A nitrogen substitutional complexed with interstitial oxygen (N$_{Si}$–O$_{i}$) in c-Si (lowest-energy configuration for each charge state) was studied in HSE06, where its lowest principal value of the force dipole tensor at defect charge q = -1, Fermi level at the top of the valence band (positive when it dilates the crystal) equals -18.3 eV, its elastic dipole P$_{mid}$ (intermediate eigenvalue, positive for outward expansion of the crystal), charge -1, E$_F$ = VBM equals -7.6 eV and its largest principal value of the elastic dipole tensor in charge state -1 with the Fermi level at the VBM (positive for lattice expansion) equals 7.2 eV.